Calculated properties

## LuMoO4Cl in P-1
GW (G0W0 from r2SCAN) results
calculated energy band gap: 5.64 eV

## PaCs2Br6 in Fm-3m
HSE06 results
calculated energy band gap: 3.30 eV

## GdB6O12H3 in R3c
HSE06 results
calculated energy band gap: 7.95 eV

## NiEuOSe in P4/nmm
HSE06 results
calculated energy band gap: 0.00 eV